Computed values

r²SCAN run on 4H-SiC in P63mc, N on C's site next to P on C's site, 4H polytype, charge 0, Cs symmetry, atom: the defect's N, with 4 Si as neighbours finished: Einstein frequency along the stiffest axis (all other atoms fixed) = 684 cm-1, middle principal Einstein frequency of the atom with the rest of the lattice held fixed = 531 cm-1, Einstein wavenumber along the softest principal axis (all other atoms fixed) = 485 cm-1
r²SCAN run on m-HfO2, substitutional magnesium impurity at the hafnium site, charge 0, C1 symmetry, atom: the defect's Mg, with 7 O as neighbours finished: Einstein frequency along the stiffest axis (all other atoms fixed) = 386 cm-1, middle principal Einstein frequency of the atom with the rest of the lattice held fixed = 279 cm-1, Einstein wavenumber along the softest principal axis (all other atoms fixed) = 270 cm-1
PBEsol at r2SCAN's lattice run on diamond cubic Si in Fd-3m, interstitial Li, charge +1, Td symmetry, atom: the defect's Li, with 10 Si as neighbours finished: Einstein frequency along the stiffest axis (all other atoms fixed, 64-site supercell, single k-point) = 394 cm-1
r²SCAN run on beta-Si3N4, complex of a substitutional magnesium impurity at the silicon site and a substitutional carbon impurity at the silicon site, charge -1, C1 symmetry, atom: the defect's C, with 3 N as neighbours (remark: further local modes may be missing) finished: Einstein frequency along the stiffest axis (all other atoms fixed) = 1197 cm-1, middle principal Einstein frequency of the atom with the rest of the lattice held fixed = 1017 cm-1, Einstein wavenumber along the softest principal axis (all other atoms fixed) = 636 cm-1
r²SCAN run on α-quartz SiO2 in No. 154, complex of a substitutional fluorine impurity at the oxygen site and a substitutional carbon impurity at the silicon site, charge -1, C1 symmetry, atom: the defect's F, with 1 Si as neighbours finished: Einstein frequency along the stiffest axis (all other atoms fixed) = 593 cm-1, middle principal Einstein frequency of the atom with the rest of the lattice held fixed = 354 cm-1, Einstein wavenumber along the softest principal axis (all other atoms fixed) = 193 cm-1